Simulation summary

- Mg6SiGe2 (space group Immm), antimony on the germanium site, 25% Sb: LAK calculated largest gap near E_F 0.683 eV, calculated electronic gap between occupied and empty levels 0.000 eV